Computed values

- luzonite (Cu3AsS4), point defect Mn_{As}, 1-in-5 replacement: PET-OMat-S (machine-learned potential) substitutional energy -1.14 eV
- SnB2O3F2 in P31m, Ge substituting for Sn, 1 in 8: rVV10 substitutional energy 0.68 eV
- Sn2Zn3Au2 in P63/mmc, #194, point defect Ga_{Sn}, 1-in-12 replacement: DFT (PBEsol) substitutional energy -0.12 eV
- CuSr2O2Br in R-3m, #166, point defect I_{Br}, 1-in-4 replacement: AM05 (remark: doubtful: it includes the strain energy of another functional's geometry) substitutional energy 0.78 eV